Calculated properties

Formula & System & Method & Remark & Energy of mixing from MoS2 and WS2 as such sheets [meV/atom] \\
\hline
ordered Mo$_{0.75}$W$_{0.25}$S$_{2}$ & 2D form & PET-OMAD-S+D3(BJ) (machine-learned potential) & doubtful: the cell and its end members may not have kept one structure & -2.886 \\
ordered Mo$_{0.25}$W$_{0.75}$S$_{2}$ & 2D form & PBEsol & doubtful: the cell and its end members may not have kept one structure & -1.608 \\
ordered Mo$_{0.5}$W$_{0.5}$S$_{2}$ & 2D form & PBEsol & doubtful: the cell and its end members may not have kept one structure & -2.124 \\